Calculated properties

Q: What does rVV10 give for PbHgSe2 (P3m1)?
A: The enthalpy of formation is -0.20 eV/atom.

Task: estimate the GGA-PBEsol result for Ti3La2Na2O10 (I4/mmm, No. 139) (+4.5% biaxial strain in the (001) plane).
Answer: E(ε) − E(0) 37.20 meV per atom and average in-plane normal stress (+ tensile, − compressive) 10.47 GPa

Q: What does GGA-PBEsol give for AlGaO3 (Pmn2_1, No. 31) (-1% biaxial strain in the (001) plane)?
A: The effective mass of electrons is 0.39 m0.

Task: estimate the GGA-PBEsol result for In2PbO4 (Ama2, No. 40).
Answer: average volume per atom 18.1 Å^3/atom